{"formula": "Ba₂LiCuAs₂", "sg": "C2/m", "case": "1:1 superlattice", "xc": "r²SCAN", "mean Cu–neighbor distance (4 nearest neighbors) [Å]": 2.374, "mean Li–neighbor distance (4 nearest neighbors) [Å]": 2.439}